First-principles data

Calculations on solid Al2(C4H11N2)2(Me)4 (C4H11N2 has SMILES CC(C)(C)N[NH-]) (molecular crystal, space group Pca21, 4 formula units per primitive cell, hypothetical packing copied from the Ga analogue, an ordered model of a disordered crystal) with rev-vdW-DF2 yield an average aluminum–carbon bond length of 1.977 Å, an average aluminum–nitrogen bond length of 1.983 Å, a closest intermolecular H···H contact of 2.21 Å, a closest intermolecular C···H contact of 2.86 Å, a closest intermolecular C···C contact of 3.82 Å and a closest intermolecular Al···C contact of 4.11 Å.